Simulation summary

Crystal, Symmetry, Case, Theory, Specific surface energy [J m-2]
Sc4SeS5, C2/m, "(100) surface, ending in Sc over 2 S", r2SCAN, 0.53